Computed values

r2SCAN with HSE06 band edges + a hydrogenic model with r2SCAN's band mass run on zincblende AlAs (#216), Se on the As site, under the most favourable growth conditions for the dopant, Δμ_Se = -1.68 eV and Δμ_As = -1.25 eV relative to the elemental phases (remark: not checked against measurements) finished: defect formation energy ΔHD,q (q = 0, EF = EV) = 1.06 eV
HSE06 run on rhombohedral AlF₃, Si on the F site, using elemental reference phases for the atomic chemical potentials (remark: not checked against measurements) finished: defect formation energy ΔHD,q (q = -1, EF = EV) = 19.66 eV, defect formation energy ΔHD,q (q = -2, EF = EV) = 29.18 eV, defect formation energy ΔHD,q (q = -3, EF = EV) = 39.08 eV
r2SCAN with HSE06 band edges + a polaron self-interaction correction run on hexagonal GaN, Ru on the Ga site, under the most favourable growth conditions for the dopant, Δμ_Ru = -0.79 eV and Δμ_Ga = -0.27 eV relative to the elemental phases (remark: not checked against measurements) finished: defect formation energy ΔHD,q (q = 0, EF = EV) = 5.09 eV
HSE06 run on rutile TiO₂, Mn interstitial, using elemental reference phases for the atomic chemical potentials (remark: a lower state may be missing; an unsure finite-size correction; a hybrid suits this metal reservoir poorly; not checked against measurements) finished: defect formation energy ΔHD,q (q = +7, EF = EV) = -10.86 eV
r2SCAN+rVV10 with HSE06 band edges run on hexagonal BN, Ba on the B site, under the most favourable growth conditions for the dopant, Δμ_Ba = -1.22 eV and Δμ_B = -1.77 eV relative to the elemental phases (remark: not converged with the cell's size; not checked against measurements) finished: defect formation energy ΔHD,q (q = -1, EF = EV) = 8.64 eV, defect formation energy ΔHD,q (q = -2, EF = EV) = 14.85 eV, midgap formation energy = 5.88 eV
r2SCAN with HSE06 band edges run on GeSi3 (P-4m2), Mo on Ge's site, an ordered alloy, in the growth that favours it most, with chemical potentials relative to the elements of -1.41 eV for Mo and 0 eV for Ge (remark: the defect may not keep this charge in a larger cell; not checked against measurements) finished: defect formation energy ΔHD,q (q = -2, EF = EV) = 6.36 eV
HSE06 run on ZrO2 (P42/nmc), Ir on Zr's site, with the pure elements as reservoirs (remark: a hybrid suits this metal reservoir poorly; not checked against measurements) finished: defect formation energy ΔHD,q (q = -1, EF = EV) = 13.47 eV, defect formation energy ΔHD,q (q = -3, EF = EV) = 20.87 eV
r2SCAN+rVV10 with HSE06 band edges run on zincblende GaSb, Ge on the Sb site, under the most favourable growth conditions for the dopant, Δμ_Ge = 0 eV and Δμ_Sb = -0.42 eV relative to the elemental phases (remark: an unsure finite-size correction; not checked against measurements) finished: defect formation energy ΔHD,q (q = -1, EF = EV) = 0.36 eV, midgap formation energy = -0.08 eV
r2SCAN with HSE06 band edges + a hydrogenic model with r2SCAN's band mass run on rutile SnO₂, Si interstitial, optimal growth conditions for doping, Si at -3.45 eV on a chemical-potential scale where the pure element is 0 (remark: a lower state may be missing; not checked against measurements) finished: defect formation energy ΔHD,q (q = 0, EF = EV) = 4.75 eV
r2SCAN with HSE06 band edges run on wurtzite BeO, N on the O site, under the most favourable growth conditions for the dopant, Δμ_N = -1.03 eV and Δμ_O = -4.62 eV relative to the elemental phases (remark: not checked against measurements) finished: defect formation energy ΔHD,q (q = +2, EF = EV) = 0.46 eV, defect formation energy ΔHD,q (q = +1, EF = EV) = 1.33 eV, defect formation energy ΔHD,q (q = 0, EF = EV) = 2.76 eV, defect formation energy ΔHD,q (q = -1, EF = EV) = 5.60 eV, midgap formation energy = 0.82 eV
r2SCAN with HSE06 band edges run on LiNbO3-type TaLiO₃, P on the Li site, under the most favourable growth conditions for the dopant, Δμ_P = -0.16 eV and Δμ_Li = -2.07 eV relative to the elemental phases (remark: not checked against measurements) finished: defect formation energy ΔHD,q (q = +4, EF = EV) = -11.81 eV, defect formation energy ΔHD,q (q = +3, EF = EV) = -7.54 eV, defect formation energy ΔHD,q (q = +2, EF = EV) = -4.89 eV, midgap formation energy = -0.94 eV
r2SCAN with HSE06 band edges run on polar orthorhombic HfO₂ (#29), Si on the Hf site, under the most favourable growth conditions for the dopant, Δμ_Si = 0 eV and Δμ_Hf = -1.99 eV relative to the elemental phases (remark: not checked against measurements) finished: defect formation energy ΔHD,q (q = 0, EF = EV) = 2.86 eV, defect formation energy ΔHD,q (q = -1, EF = EV) = 7.62 eV, defect formation energy ΔHD,q (q = -2, EF = EV) = 12.64 eV, midgap formation energy = 2.86 eV
r2SCAN with HSE06 band edges run on cubic MgO (#225), H interstitial, optimal growth conditions for doping, H at -0.71 eV on a chemical-potential scale where the pure element is 0 (remark: not checked against measurements) finished: defect formation energy ΔHD,q (q = +1, EF = EV) = -0.66 eV, defect formation energy ΔHD,q (q = 0, EF = EV) = 4.63 eV, defect formation energy ΔHD,q (q = -1, EF = EV) = 8.98 eV, midgap formation energy = 2.60 eV
r2SCAN with HSE06 band edges + a polaron self-interaction correction run on Al7BN8 (Cm), Y on B's site, an ordered alloy, in the growth that favours it most, with chemical potentials relative to the elements of -1.6 eV for Y and -0.43 eV for B (remark: the host itself is unstable; the chemical potentials are unsure; not converged with the cell's size; not checked against measurements) finished: defect formation energy ΔHD,q (q = +1, EF = EV) = -1.17 eV
r2SCAN with HSE06 band edges run on B-Ta₂O₅, Sb on the Ta site, under the most favourable growth conditions for the dopant, Δμ_Sb = -2.33 eV and Δμ_Ta = -8.07 eV relative to the elemental phases (remark: not checked against measurements) finished: defect formation energy ΔHD,q (q = +2, EF = EV) = -0.61 eV, defect formation energy ΔHD,q (q = 0, EF = EV) = -0.02 eV, defect formation energy ΔHD,q (q = -1, EF = EV) = 4.18 eV, defect formation energy ΔHD,q (q = -2, EF = EV) = 7.59 eV, midgap formation energy = -0.02 eV
r2SCAN+rVV10 with HSE06 band edges run on 2H-WSe₂, Zr on the W site, under the most favourable growth conditions for the dopant, Δμ_Zr = -2.88 eV and Δμ_W = 0 eV relative to the elemental phases (remark: a lower state may be missing; the defect may not keep this charge in a larger cell; not checked against measurements) finished: defect formation energy ΔHD,q (q = +1, EF = EV) = 1.88 eV
r2SCAN+rVV10 with HSE06 band edges + a hydrogenic model with r2SCAN's band mass run on zincblende InP, Zn on the In site, under the most favourable growth conditions for the dopant, Δμ_Zn = -0.17 eV and Δμ_In = -0.33 eV relative to the elemental phases (remark: not checked against measurements) finished: defect formation energy ΔHD,q (q = 0, EF = EV) = 0.96 eV
r2SCAN with HSE06 band edges run on low quartz (SiO₂), Ge on the Si site, under the most favourable growth conditions for the dopant, Δμ_Ge = -3.25 eV and Δμ_Si = -6.86 eV relative to the elemental phases (remark: not checked against measurements) finished: defect formation energy ΔHD,q (q = 0, EF = EV) = 0.31 eV, defect formation energy ΔHD,q (q = -1, EF = EV) = 7.25 eV, midgap formation energy = 0.31 eV
r2SCAN with HSE06 band edges run on bixbyite In₂O₃, Ta interstitial, optimal growth conditions for doping, Ta at -3.48 eV on a chemical-potential scale where the pure element is 0 (remark: a lower state may be missing; an unsure finite-size correction; not checked against measurements) finished: defect formation energy ΔHD,q (q = +5, EF = EV) = -7.03 eV, midgap formation energy = -0.52 eV
r2SCAN with HSE06 band edges run on zincblende GeSi (#216), Mg on the Ge site, under the most favourable growth conditions for the dopant, Δμ_Mg = -0.53 eV and Δμ_Ge = 0 eV relative to the elemental phases (remark: the defect may not keep this charge in a larger cell; not checked against measurements) finished: defect formation energy ΔHD,q (q = +1, EF = EV) = 3.30 eV
r2SCAN+rVV10 with HSE06 band edges run on cubic AlIn₃As₄ (#215), H on the As site, alloy with ordered site occupancies, growth conditions best suited to forming the defect, μ_H − μ_H(elemental) = -0.71 eV, μ_As − μ_As(elemental) = -0.72 eV (remark: not checked against measurements) finished: defect formation energy ΔHD,q (q = +2, EF = EV) = 1.79 eV, defect formation energy ΔHD,q (q = +1, EF = EV) = 2.40 eV, defect formation energy ΔHD,q (q = 0, EF = EV) = 2.57 eV, defect formation energy ΔHD,q (q = -1, EF = EV) = 3.68 eV, defect formation energy ΔHD,q (q = -2, EF = EV) = 5.00 eV, midgap formation energy = 2.57 eV
r2SCAN with HSE06 band edges run on zincite (ZnO), Ge on the Zn site, under the most favourable growth conditions for the dopant, Δμ_Ge = 0 eV and Δμ_Zn = -0.42 eV relative to the elemental phases (remark: not checked against measurements) finished: defect formation energy ΔHD,q (q = +2, EF = EV) = -4.08 eV, midgap formation energy = -1.54 eV
r2SCAN with HSE06 band edges run on orthorhombic ZnMgO₂ (#26), Sc on the Mg site, alloy with ordered site occupancies, growth conditions best suited to forming the defect, μ_Sc − μ_Sc(elemental) = -4.73 eV, μ_Mg − μ_Mg(elemental) = -2.66 eV (remark: the host itself is unstable; the chemical potentials are unsure; not checked against measurements) finished: defect formation energy ΔHD,q (q = +1, EF = EV) = -2.65 eV, midgap formation energy = -0.71 eV
r2SCAN+rVV10 with HSE06 band edges + a polaron self-interaction correction run on greenockite (CdS), As on the S site, under the most favourable growth conditions for the dopant, Δμ_As = -0.1 eV and Δμ_S = -1.38 eV relative to the elemental phases (remark: not checked against measurements) finished: defect formation energy ΔHD,q (q = 0, EF = EV) = 1.27 eV